Computed values

bixbyite In<sub>2</sub>O<sub>3</sub> (Ia-3), Cr incorporated on the In sublattice, C2 In site, q = 0, 3 unpaired spins, 1×10²⁰ defects/cm³ by HSE06 (partly with r²SCAN force constants) + T-matrix and Boltzmann transport (remark: the same calculation in r2SCAN missed its lab check; leaves out scattering by the defect's spin or reorientation) → phonon thermal conductivity at 300 K with mean free paths limited to 20 nm by boundary scattering 3.65 W/m·K, phonon thermal conductivity at 300 K with mean free paths limited to 100 nm by boundary scattering 5.99 W/m·K, phonon thermal conductivity at 300 K with mean free paths limited to 1000 nm by boundary scattering 9.93 W/m·K
3C-SiC (F-43m), P interstitial, charge +1, defect conc. 1E20 cm-3, w/o free-carrier scattering by HSE06 (partly with r²SCAN force constants) + T-matrix and Boltzmann transport (remark: the same calculation in r2SCAN missed its lab check on dopants that give free carriers; the defect's scattering is probably a little low; may not be converged in the phonon mesh; from a small supercell, whose images affect the defect strongly) → κ<sub>lat</sub> at 300 K with defect-induced IFC changes alone (defect mass set to zero) 206 W/m·K
rutile SnO2 (P42/mnm), Cu on Sn's site, charge -1, 2 unpaired electrons, no free-carrier scattering, 1e20 defects/cm³, averaged over directions by HSE06 (partly with r²SCAN force constants) + T-matrix and Boltzmann transport (remark: the same calculation in r2SCAN missed its lab check on dopants that give free carriers; the defect's scattering is probably a little low; leaves out scattering by the defect's spin or reorientation) → phonon thermal conductivity at 300 K with mean free paths limited to 20 nm by boundary scattering 11.3 W/m·K, phonon thermal conductivity at 300 K with mean free paths limited to 100 nm by boundary scattering 20.9 W/m·K, phonon thermal conductivity at 300 K with mean free paths limited to 1000 nm by boundary scattering 32.8 W/m·K
zinc-blende InAs (F-43m), Pb on In's site, charge +1, no free-carrier scattering, 1e20 defects/cm³ by HSE06 (partly with r²SCAN force constants) + T-matrix and Boltzmann transport (remark: the same calculation in r2SCAN missed its lab check on dopants that give free carriers) → lattice thermal conductivity at 300 K with defect scattering from the mass difference only 18.7 W/m·K
wurtzite GaN (P63mc), Pt on Ga's site, charge -1, 2 unpaired electrons, no free-carrier scattering, averaged over directions by PBEsol (partly with r²SCAN force constants) + T-matrix and Boltzmann transport (remark: the same calculation in r2SCAN missed its lab check on dopants that give free carriers; the defect's scattering is probably a little low; leaves out scattering by the defect's spin or reorientation) → κ<sub>L</sub> at 300 K with 1 × 10¹⁷ defects/cm³ 221 W/m·K, lattice component of the thermal conductivity at 300 K with 1 × 10¹⁸ defects per cm³ 203 W/m·K, lattice thermal conductivity at 300 K for a defect concentration of 1 × 10¹⁹ cm⁻³ 150 W/m·K, k<sub>ph</sub> (300 K, defect conc. 1e20 cm⁻³) 59.5 W/m·K
β-Ga2O3 (C2/m), W on Ga's site, octahedral Ga site, charge +2, 1 unpaired electron, no free-carrier scattering, 1e20 defects/cm³, averaged over directions by r²SCAN + T-matrix and Boltzmann transport (remark: this method missed its lab check on dopants that give free carriers; the defect's scattering is probably a little low; leaves out scattering by the defect's spin or reorientation) → phonon thermal conductivity at 300 K with mean free paths limited to 20 nm by boundary scattering 5.19 W/m·K, phonon thermal conductivity at 300 K with mean free paths limited to 100 nm by boundary scattering 7.87 W/m·K, phonon thermal conductivity at 300 K with mean free paths limited to 1000 nm by boundary scattering 11.6 W/m·K
m-HfO<sub>2</sub>, Mg incorporated on the Hf sublattice, orientation-averaged, net charge +1 e, 1 unpaired e⁻, free-carrier scattering not included by PBEsol (partly with r²SCAN force constants) + T-matrix and Boltzmann transport (remark: the same calculation in r2SCAN missed its lab check on dopants that give free carriers; the defect's scattering is probably a little low; leaves out scattering by the defect's spin or reorientation; the host's anharmonic force constants fit less well than usual; rough, as a distortion around the defect is nearly unstable) → κ<sub>L</sub> at 300 K with 1 × 10¹⁷ defects/cm³ 13.1 W/m·K, lattice component of the thermal conductivity at 300 K with 1 × 10¹⁸ defects per cm³ 13.0 W/m·K, lattice thermal conductivity at 300 K for a defect concentration of 1 × 10¹⁹ cm⁻³ 12.0 W/m·K, k<sub>ph</sub> (300 K, defect conc. 1e20 cm⁻³) 8.04 W/m·K, phonon thermal conductivity at 300 K and a defect density of 1 × 10²¹ cm⁻³ 3.44 W/m·K
zincblende GeSi (F-43m), Au incorporated on the Ge sublattice, ordered model, q = +1, n<sub>def</sub> = 1×10²⁰ cm⁻³, without phonon-carrier scattering by r²SCAN + T-matrix and Boltzmann transport (remark: this method missed its lab check on dopants that give free carriers; rough, as its electronic state depends on the k-points; the real, disordered material conducts heat much less well) → lattice thermal conductivity at 300 K with defect scattering from the mass difference only 46.1 W/m·K, lattice thermal conductivity at 300 K with defect scattering from force-constant changes only 25.6 W/m·K
zincblende ZnSe (F-43m), H incorporated on the Se sublattice, 1×10²⁰ cm⁻³ defects in the +1 charge state, H displaced from the lattice site on relaxation, without phonon–carrier scattering by HSE06 (partly with r²SCAN force constants) + T-matrix and Boltzmann transport (remark: the same calculation in r2SCAN missed its lab check on dopants that give free carriers) → lattice thermal conductivity at 300 K with defect scattering from the mass difference only 15.6 W/m·K
diamond cubic Si, Cu interstitial, neutral charge state, 1 unpaired electron, defect concentration 1 × 10²⁰ cm⁻³ by r²SCAN + T-matrix and Boltzmann transport (remark: this method missed its lab check; leaves out scattering by the defect's spin or reorientation; sensitive to a small gap between the defect's levels) → phonon thermal conductivity at 300 K with mean free paths limited to 20 nm by boundary scattering 14.7 W/m·K, phonon thermal conductivity at 300 K with mean free paths limited to 100 nm by boundary scattering 30.2 W/m·K, phonon thermal conductivity at 300 K with mean free paths limited to 1000 nm by boundary scattering 46.9 W/m·K
rocksalt MgO, As interstitial, charge state -1, free-carrier scattering neglected by r²SCAN + T-matrix and Boltzmann transport (remark: this method missed its lab check on dopants that give free carriers; the defect's scattering is probably a little low) → κ<sub>L</sub> at 300 K with 1 × 10¹⁷ defects/cm³ 53.7 W/m·K, lattice component of the thermal conductivity at 300 K with 1 × 10¹⁸ defects per cm³ 53.0 W/m·K, lattice thermal conductivity at 300 K for a defect concentration of 1 × 10¹⁹ cm⁻³ 47.9 W/m·K, k<sub>ph</sub> (300 K, defect conc. 1e20 cm⁻³) 28.5 W/m·K, phonon thermal conductivity at 300 K and a defect density of 1 × 10²¹ cm⁻³ 9.54 W/m·K
beta-Si<sub>3</sub>N<sub>4</sub> (P6<sub>3</sub>/m), Rh incorporated on the Si sublattice, defects of charge +1 at 1×10²⁰ cm⁻³, no scattering by free electrons or holes, mean over crystal directions by PBEsol (partly with r²SCAN force constants) + T-matrix and Boltzmann transport (remark: the same calculation in r2SCAN missed its lab check on dopants that give free carriers; may not be converged in the phonon mesh; this method makes the pure crystal's conductivity far too high) → lattice thermal conductivity at 300 K with defect scattering from the mass difference only 80.0 W/m·K